{"compound": "monoclinic FeCo3Pt", "space_group": "P2_1/m", "method": "r²SCAN", "states at Fermi level with spin-orbit coupling [per eV per atom]": 0.69, "cohesive energy with spin-orbit coupling [eV/atom]": 4.80}
{"compound": "hexagonal Mg2PtSn", "space_group": "P6_3/mmc", "method": "r²SCAN", "nearest neighbours (Pt–Sn) [Å]": 2.66, "nearest neighbours (Mg–Pt) [Å]": 2.76}